SrCaCuO3 [#44] by DFT (r2SCAN) → stiffness matrix element C44 90.8 GPa, stiffness matrix element C55 45.1 GPa, stiffness matrix element C66 48.5 GPa
Cu11V6O26 [P-1] by DFT (r2SCAN) → stiffness matrix element C11 117 GPa, stiffness matrix element C12 42.3 GPa, stiffness matrix element C13 74.7 GPa, stiffness matrix element C22 116 GPa, stiffness matrix element C23 60.3 GPa, stiffness matrix element C33 224 GPa
Nd2Mo4O15 [#2] by DFT (r2SCAN) → stiffness matrix element C44 18.0 GPa, stiffness matrix element C55 14.0 GPa, stiffness matrix element C66 22.3 GPa, stiffness matrix element C14 -0.4 GPa, stiffness matrix element C15 15.1 GPa, stiffness matrix element C16 -11.9 GPa
Zr6NbZn5 [#71] by DFT (r2SCAN) → stiffness matrix element C11 170 GPa, stiffness matrix element C12 98.9 GPa, stiffness matrix element C13 65.4 GPa, stiffness matrix element C22 137 GPa, stiffness matrix element C23 98.6 GPa, stiffness matrix element C33 177 GPa